r2SCAN+rVV10 gives Cs$_2$In$_2$Sb$_2$I [I4/mmm, #139] a net magnetic moment of 0.0 μB per atom. DFT (r2SCAN) predicts that Si$_{11}$As$_7$ [P2/m, #10] has a formation energy of -0.1 eV per atom. DFT (r2SCAN) predicts that the MgGaAlO$_4$ (110) surface [P4$_1$22, #91] has an ionization potential of 6.5 eV. DFT (r2SCAN) gives TaS [R$\bar{3}$m, #166] a net magnetic moment of 0.0 μB per atom. a photodiode's simulation (drift-diffusion, with HSE06's gap and AMSET on r2SCAN's bands) predicts that Ga3AlO6 [R-3] (wavelength: 193, thickness: 1200, diameter: 40, bias: 3, gap: HSE06, bands: semilocal) has a quantum efficiency at 193 nm of 100 %. DFT (r2SCAN) predicts that μ-W$_6$Fe$_7$ has a bulk modulus of 218 GPa. r2SCAN+rVV10 predicts that the (001) surface of KSbS2 [C2/c] has a surface energy of 0.3 J/m². DFT (r2SCAN) gives HoTm6S8 [Fm-3m] a bulk modulus of 94 GPa. DFT (r2SCAN) predicts that Pd$_3$Ag$_2$Au$_3$ [I$\bar{4}$m2, #119] has a net magnetic moment of 0.0 μB per atom. hybrid DFT (HSE06) predicts that Li$_2$Ca$_3$Ge$_2$Te$_4$Se$_2$ [R$\bar{3}$m, #166] has a computed least direct gap of 2.35 eV and a computed band gap with spin-orbit coupling of 1.98 eV. DFT (r2SCAN) gives CsFeAl$_2$F$_9$ [C2/c, #15] a volume of 13 Å³ per atom. DFT-PBEsol predicts that Mg$_2$Rh$_2$B [I4/mmm, #139] has a computed band gap of 0.0 eV. DFT (r2SCAN) gives Fe$_2$GaAs$_2$ [Pm, #6] a volume of 18 Å³ per atom. DFT (r2SCAN) gives the Sc$_2$BeC$_2$ (110) surface [I4/mmm, #139] a surface energy of 1.2 J/m². DFT (r2SCAN) predicts that TiAg$_2$C [I4/mmm, #139] has a phonon-limited resistivity at 300 K along the best direction of 8.11 μΩ cm, a ratio of the highest to the lowest resistivity by direction of 5.64, a phonon-limited resistivity at 77 K by Ziman's formula in r2SCAN of 1.77 μΩ cm, a rise of the phonon-limited resistivity with temperature at 300 K in r2SCAN of 0.394 % per K, a Drude lifetime of the electrons at 300 K in r2SCAN of 22.2 fs and a plasma energy in r2SCAN of 4.44 eV. DFT (r2SCAN) predicts that the Ti$_2$SiC (10$\bar{1}$2) surface [P6$_3$/mmc, #194] has a surface energy of 2.4 J/m².